DFT results

With r2SCAN+rVV10, we obtain for the Ba-Rh-Ga compound Ba2Rh2Ga (#166) a Fermi-level density of states of 0.33 per eV per atom.